DFT results

Ag$_4$HF$_3$ [No. 221] / PET-MAD-S 1.6 (machine-learned potential) / lowest zone-center optical phonon frequency (negative if imaginary) -264.5 cm^-1
MgLa$_2$O$_4$ [No. 64] / HSE06 / a-axis lattice constant 5.501 angstrom / b 12.40 angstrom / c lattice constant 5.610 angstrom / density ρ 6.355 g/cm³ / mean nearest-neighbour (NN) spacing 2.149 angstrom
Ti$_2$ZrMoTe$_8$ [No. 10] / LDA / electronic density of states near the Fermi level (within about 0.4 eV) 0.645 states/eV per atom / largest on-site spin moment 0.000 μB
ScTiNi [No. 189] / r2SCAN / heat of formation -0.34 eV/atom